Ba2MgF6 (I4/mmm), (100) surface, 6.0 Å film by DFT-HSE06 -> mean distance to the nearest neighbour 2.195 Å, distance between the film's outermost nuclei 5.937 Å, shortest distance between two atoms 1.906 Å
monoclinic PtTa₂S₂Se₄ (No. 12), sheet, 2 layers by r2SCAN+D3(BJ) -> mean distance to the nearest neighbour 2.456 Å, height between the outermost atoms 9.575 Å, mean spacing of the layers 6.079 Å
monoclinic AuAlS₂ (001) (No. 15), 14.6 Å film by DFT-HSE06 -> mean distance to the nearest neighbour 2.314 Å, distance between the film's outermost nuclei 13.35 Å, shortest distance between two atoms 2.270 Å
tetragonal Al₅P₂Sb₃ (100) (No. 119), 4.2 Å film by DFT-r2SCAN -> mean distance to the nearest neighbour 2.431 Å, distance between the film's outermost nuclei 3.745 Å, shortest distance between two atoms 2.280 Å